Simulation summary

Calculations on KBa7 [Im-3m] with r²SCAN yield a density of 3.13 g/cm³ and a cohesive energy of 1.83 eV/atom. With r²SCAN, we obtain for Ni2Ga2Ge [P-3m1] a density of 7.99 g/cm³, an energy above competing phases of 51 meV/atom, a cohesive energy of 4.08 eV/atom and a states at Fermi level of 0.27 per eV per atom. With r²SCAN, we obtain for LiMgZnAl [F-43m] (no spin) a density of 3.20 g/cm³ and a states at Fermi level of 0.198 per eV per atom. With r2SCAN+D4, we obtain for hexagonal bismuth tellurium chloride (BiTeCl) [P6_3mc] a density of 6.15 g/cm³ and an energy above competing phases of -32 meV/atom. Calculations on monoclinic ReB2C [C2/m] with r²SCAN yield a density of 10.02 g/cm³, an energy above competing phases of 1030 meV/atom, a cohesive energy of 6.20 eV/atom and a states at Fermi level of 0.31 per eV per atom. Calculations on tetragonal NH4Cl3 [P-42m] with optB86b-vdW yield a density of 1.58 g/cm³ and an energy above competing phases of 39 meV/atom. Calculations on rhombohedral Ca3Cu2S2F4 [R-3m] with optB86b-vdW yield a density of 3.87 g/cm³. Calculations on rhombohedral Ba5CdC12O12N12 [R-3] with r2SCAN+rVV10 yield a density of 4.04 g/cm³, an energy above competing phases of -1 meV/atom and a cohesive energy of 5.99 eV/atom.